Calculated properties

alpha-Al2O3, aluminum-site hafnium adjacent to aluminum-site hafnium (Hf_Al–Hf_Al), charge +1, spin 1/2, about D3 symmetry
functional: HSE06
total spin population on the Al atoms: 0.02 electrons
total spin population on the Hf atoms: 0.67 electrons
total spin population on the O atoms: 0.31 electrons